Calculated properties

| formula | space group | method | result |
|---|---|---|---|
| YCr2MoO6 | R3 | r2SCAN+U | average Bader volume per Y atom 12.3 Å3; average Bader volume per Cr atom 7.8 Å3; average Bader volume per Mo atom 12.8 Å3; average Bader volume per O atom 11.9 Å3 |
| monoclinic HfCo<sub>3</sub>Si<sub>2</sub> | C2/m | r²SCAN | magnetization M 0.00 μB per atom |
| orthorhombic BaMg<sub>4</sub>Cu | Pmma | r²SCAN | ε″ (interband, 3 eV) 6.1; ε″ (interband, 5 eV) 1.8 |
| Y2RhGa2 | C2/m | r²SCAN | resistivity–mean free path product along the worst axis 62.0 ×10⁻¹⁶ Ω m² |